monoclinic ordered Hf0.5Zr0.5SSe [Cm], uniaxial [010] strain of +2% by N12 -> computed bandgap energy 0.68 eV
orthorhombic ordered Mg0.2Zn0.8Se0.2Te0.8 [Imm2] by DFT (PBEsol) -> lowest zone-center optical phonon frequency (negative if imaginary) 35.59 1/cm